Calculated properties

| compound | space group | system | theory | result |
|---|---|---|---|---|
| cubic Al2CoRu | Fm-3m | -1.6% uniaxial strain along [111] | PET-OMat-S (machine-learned potential) | strain energy per atom 3.154 meV atom⁻¹; σ_uniaxial (tensile > 0) -5.101 GPa |
| In4AlAs5 | R3m | +4.5% shear strain between [0001] and [1-100] | DFT (r2SCAN) | theoretical band gap 0.37 eV |